Q: What does PET-MAD-S 1.6 (machine-learned potential) give for orthorhombic Rh₆TiAl in Pmm2?
A: The ΔE_mix vs. Pmmn Rh₃Al and Pmmn Rh₃Ti is -5.696 meV/atom.